Computed values

TiHfNbC3 (#156) by GGA-PBE → density of states within about 0.4 eV of the Fermi energy 0.255 states/eV per atom
Si2CGe (#160), Al_Si (3-fold site), (0001) biaxial strain ε_∥ = +0.5% (ordered-cell indexing), 12.5% Al by GGA-PBE → density of states within about 0.4 eV of the Fermi energy 0.151 states/eV per atom